DFT results

amorphous porous organosilicate (SiCOH) with a 2:3 molar ratio of methyl groups to silicon (Si27C18O45H54 structural model), one N2 molecule, at one cell's bottleneck, centred 2.87 Å from the nearest atom of the undisturbed glass, closest contact N to H 2.90 Å | rev-vdW-DF2 on r2SCAN+rVV10 geometries (remark: not checked against measurements; the glass is a bond-switching model; a lower path may be missing; the top is approximate, as no saddle converged) | permeation barrier (highest point on the lowest-barrier path through the glass, relative to the free gas) -0.13 eV | migration barrier from the lowest-energy site to the highest saddle point on the most favorable path through the glass 0.05 eV
hydroxylated monoclinic ZrO2 (-111) surface with a bridging OH density of 4.5 nm⁻², tetrakis(dimethylamido)hafnium adsorbed on a full inhibitor layer of trimethoxy(propyl)silane (bound by Si(nPr)(OMe)3 + H* → SiC5H13O2* + CH4O; 2.3 per nm²), less one molecule per cell,, 1.33 nm² cell, gas at 10 Pa | transition-state theory on r2SCAN+rVV10 (remark: not checked against measurements; with estimated vibrations) | log10 θ_mol,eq (fractional, non-reactive) at 250 °C -0.1
the gas-phase ion-pair formation e⁻ + GeI3 → GeI2⁺ + I⁻ + e⁻ | PBE0-D3(BJ)//ωB97X-D3(BJ) (remark: not checked against measurements) | thermochemical onset at 0 K 7.10 eV
one fluorine atom incorporated on the aluminum sublattice of IrAl at 2.2 Å below the Al/Ir-terminated (110) face | r2SCAN+rVV10 on rescaled rev-vdW-DF2 geometries (remark: the same calculation in rev-vdW-DF2 missed its lab check on pure metals; metastable, as the impurity lies over 1 eV lower away from the site) | incorporation energy of F in place of Al (F supplied by gaseous HF minus ½ H2, displaced atom going to crystalline Al) 6.07 eV | E_seg (vs. equivalent site 4.4 Å deep, negative when this site is preferred) -0.12 eV